r2SCAN+rVV10 with HSE06 band edges run on Pca21 ZrO2(210) on Pmc21 ScAlN2(100) [wurtzite (11-20)], fit 3 finished: valence band offset (film relative to the substrate) = -1.41 eV, conduction band offset (film relative to the substrate) = -0.118 eV
r2SCAN with HSE06 band edges run on Sn/GaAs(110) interface (remark: this method failed a lab check: a barrier's change between two contacts on one III–V crystal; this method failed a lab check: a barrier's change between two nitrides or other such compounds on Si or Ge) finished: Schottky barrier to the conduction band = 0.684 eV, Schottky barrier to the valence band = 0.542 eV; vs measured: Sn on GaAs: Schottky barrier for electrons = 0.77 eV (single crystal, (110) face, n-type, clean surface, I/V)
HSE06 with spin–orbit coupling run on Ga₀.₈₇₅In₀.₁₂₅Sb/Ga₀.₆₈₇₅Al₀.₃₁₂₅Sb heterojunction (substrate: In₀.₃₁₂₅Ga₀.₆₈₇₅Sb(001)) finished: conduction band offset (second layer relative to the first layer) = 0.341 eV, valence band offset (first layer relative to the second layer) = 0.129 eV, calculated band gap of the first layer = 0.250 eV, calculated band gap of the second layer = 0.720 eV
r2SCAN+rVV10 run on Si₃N₄(101̄0) [P31c] grown on BaTiO₃(112̄0) [R3m] finished: work per unit area to separate the interface into two free surfaces = 2.77 J/m2, shortest interfacial contact distance = 1.68 Å, interface dipole = 3.52 eV
r2SCAN+rVV10 with HSE06 band edges run on Ba₂HfS₄(001) [I4/mmm] covered by KCl(100) [Fm3̄m] finished: valence band offset (film relative to the substrate) = -2.60 eV, conduction band offset (film relative to the substrate) = 2.37 eV
r2SCAN+rVV10 run on Nb₃Al₂C(110) [P4₁32] grown on TiAl₃(101) [I4/mmm] finished: work per unit area to separate the interface into two free surfaces = 3.45 J/m2, shortest interfacial contact distance = 2.00 Å, work function of the film minus that of the substrate = -0.191 eV
r2SCAN+rVV10 run on P63/mmc PtSn(10-11) on I4/mmm SrGa4(112) finished: work per unit area to separate the interface into two free surfaces = 2.17 J/m2, shortest interfacial contact distance = 2.39 Å, work function of the film minus that of the substrate = 0.969 eV
r2SCAN+rVV10 with HSE06 band edges run on SrZnO₂(001) [Pnma] covered by CaAgP(0001) [P6̄2m], lattice match 3 finished: valence band offset (film relative to the substrate) = 4.10 eV, conduction band offset (film relative to the substrate) = 0.390 eV
r2SCAN+rVV10 with HSE06 band edges run on Fm-3m GeTe(111) on P21/c Ba2Bi2O5(10-1) finished: valence band offset (film relative to the substrate) = 2.39 eV, conduction band offset (film relative to the substrate) = -0.0612 eV
r2SCAN+rVV10 with HSE06 band edges run on Fm-3m Pt(100) on Fm-3m CaTe(100) (remark: this method failed a lab check: a barrier's change between two metals on one substrate) finished: Schottky barrier to the conduction band = 0.953 eV, Schottky barrier to the valence band = 1.07 eV
r2SCAN+rVV10 with HSE06 band edges run on GaAs(111)B [F4̄3m] covered by SrF₂(111) [Fm3̄m], lattice match 2 finished: valence band offset (film relative to the substrate) = -5.43 eV, conduction band offset (film relative to the substrate) = 2.33 eV
r2SCAN+rVV10 with HSE06 band edges run on Li₂CO₃(001) covered by Bi(0001) finished: Schottky barrier to the conduction band = 3.43 eV